| formula | system | functional | remark | initial-state part of the F 1s shift (relative to F bonded to S in gaseous SF6) [eV] |
|---|---|---|---|---|
| clean hexagonal La2O3(0001) | F atom (in F4S; bonded to S, and to La of the surface; F-S 1.85 Å, F-surface La 2.73 Å) of reacted SF6 (split into F4S (on La) and 2 × F (on La)), coverage 0.83 per nm² | r2SCAN ΔSCF on r2SCAN+rVV10 geometries | not checked against measurements; other products may be lower | -2.56 |